Calculated properties

Al3 Ga3 Ti4 Zn2 [Cm] | vdW-DF3-opt1 | DOS near E_F (about ±0.4 eV): 0.475 states/eV per atom
Nb1 Ni2 Si4 Ti1 [P4mm], neutral Nb vacancy, 32-atom cell | PBEsol | DOS near E_F (about ±0.4 eV): 0.612 states/eV per atom
Se [Pm-3m] | PBEsol+SOC | DOS near E_F (about ±0.4 eV): 0.520 states/eV per atom
As1 Hf1 [R3m], neutral Hf vacancy (site 1 of 2), 28-atom cell | TM | DOS near E_F (about ±0.4 eV): 0.391 states/eV per atom
Cr3Si-type Mo₃Si | r2SCAN+rVV10 | DOS near E_F (about ±0.4 eV): 0.460 states/eV per atom
Zr6TiBi2 [P-62m] | TM | DOS near E_F (about ±0.4 eV): 0.809 states/eV per atom
Sn1 Ti3 [Pm3̄m] | r2SCAN | DOS near E_F (about ±0.4 eV): 1.347 states/eV per atom
Ag2 Hf1 Zr1 [P4mm] | WC | DOS near E_F (about ±0.4 eV): 0.536 states/eV per atom
Ca2 Sr5 [C2/m], Ca-site La, 1 in 8 | HSE06 | DOS near E_F (about ±0.4 eV): 1.055 states/eV per atom
La3RhIn3Si2 [P31m], Sn substituting for In, 1 in 9 | r2SCAN | DOS near E_F (about ±0.4 eV): 0.430 states/eV per atom
Ag1 Pt8 [I4/mmm], neutral Pt vacancy (next to 10 Pt), 27-atom cell | HSE06 | DOS near E_F (about ±0.4 eV): 0.803 states/eV per atom
Rh4CuAl3 [Pmmm], neutral Cu-on-Rh antisite (next to 4 Al and 4 Cu), 32-atom cell | PBEsol | DOS near E_F (about ±0.4 eV): 0.338 states/eV per atom
HfTe4 [P4/mcc] | HISS | DOS near E_F (about ±0.4 eV): 0.112 states/eV per atom
BaZn2Bi2 [I4/mmm] | HSE12s | DOS near E_F (about ±0.4 eV): 0.207 states/eV per atom
TaNb3Mo4 [Pmmm], neutral Mo-on-Nb antisite (site 1 of 2), 32-atom cell | r2SCAN+rVV10 | DOS near E_F (about ±0.4 eV): 0.643 states/eV per atom
Ge2 Hf2 Nb1 Ta1 [Immm], Hf-site Zr, 1 in 10 | r2SCAN+SOC | DOS near E_F (about ±0.4 eV): 0.450 states/eV per atom